Computed values

Ho-Zn compound HoZn$_{3}$ in Pnma
functional: r2SCAN
maximum ρλ over the transport axes: 24.9 ×10⁻¹⁶ Ω m²

Ca-Ag-Au-Al compound Ca$_{2}$Ag$_{3}$AuAl$_{4}$ in P-4m2
functional: r2SCAN
color coordinate L*: 87
color coordinate a*: -2
b* value: 6
C* (CIELAB color): 6

NaGdCl4 in P-1
functional: r2SCAN+rVV10
largest magnetic moment from the spin density integrated over an atomic sphere: 6.94 μB

Nb-Ru-Ir compound Nb$_{6}$RuIr in Pm-3
functional: r2SCAN
average net Bader charge per Nb atom: 0.68 e
average net Bader charge per Ru atom: -1.79 e
average net Bader charge per Ir atom: -2.27 e

HgCdCl2 in R-3m
functional: r2SCAN+rVV10
mean atomic volume: 27.7 Å³ per atom

Y-Sc-Au-Al compound YScAu$_{4}$Al$_{2}$ in R-3m
functional: r2SCAN
heat of formation: -0.75 eV/atom

lithium thallium manganese fluoride (LiTl$_{2}$MnF$_{6}$) in I4/mmm
functional: r2SCAN+U
magnitude of the Mn spin magnetic moment with spin-orbit coupling: 3.31 μB
net spin magnetic moment including spin–orbit interaction: 4.00 μB per formula unit

lanthanum aluminum oxide (La$_{4}$Al$_{2}$O$_{9}$) in P2$_{1}$/c
functional: r2SCAN
d$_{NN}$(Al–O): 1.74 Å
d$_{NN}$(La–O): 2.34 Å

C14H4N4F6 in P-1
functional: r2SCAN+rVV10
average net Bader charge per C atom: 0.61 e
average net Bader charge per H atom: 0.13 e
average net Bader charge per N atom: -1.24 e
average net Bader charge per F atom: -0.68 e

C$_{12}$H$_{9}$Cl$_{2}$NO$_{4}$ in P-1
functional: r2SCAN+rVV10
mean atomic volume: 10.5 Å³ per atom

BaIn2Ga in Amm2
functional: r2SCAN
imaginary part of the interband dielectric function at 0.5 eV: 65
imaginary part of the interband dielectric function at 0.75 eV: 55
imaginary part of the interband dielectric function at 1 eV: 42
imaginary part of the interband dielectric function at 1.25 eV: 32
imaginary part of the interband dielectric function at 1.5 eV: 27
imaginary part of the interband dielectric function at 2 eV: 29

Mg-Au-Zn-Ga compound MgAu$_{4}$Zn$_{2}$Ga in R-3m
functional: r2SCAN
per-atom electron population of the occupied Au(5d) states: 9.7
DOS-weighted average of E − E$_{F}$ over occupied Au 5d states: -5.28 eV
per-atom electron population of the occupied Zn(3d) states: 10
DOS-weighted average of E − E$_{F}$ over occupied Zn 3d states: -8.00 eV
per-atom electron population of the occupied Ga(4s) states: 1.5
DOS-weighted average of E − E$_{F}$ over occupied Ga 4s states: -7.02 eV